* Ba3Y2Zr2Si16N28 (P3m1, #156), neutral vacant nitrogen site: DFT-r2SCAN vacancy formation energy of the most electronegative element 4.11 eV, change in total supercell magnetisation on introducing a vacancy 1 μ_B
* AlB2-type HfB2 (P6/mmm), neutral B vacancy: DFT-r2SCAN vacancy formation energy of the most electronegative element 3.10 eV, change in total supercell magnetisation on introducing a vacancy 0.00 μ_B
* HfGe (Fm-3m), neutral Ge vacancy: DFT-r2SCAN vacancy formation energy of the most electronegative element 2.78 eV, change in total supercell magnetisation on introducing a vacancy 0.00 μ_B
* theta-TaN (P-6m2), neutral N vacancy: DFT-r2SCAN vacancy formation energy of the most electronegative element 5.26 eV, change in total supercell magnetisation on introducing a vacancy 0.00 μ_B
* ZrTaC2 (R-3m, #166), neutral vacant carbon site: DFT-r2SCAN vacancy formation energy of the most electronegative element 1.03 eV, change in total supercell magnetisation on introducing a vacancy 0.00 μ_B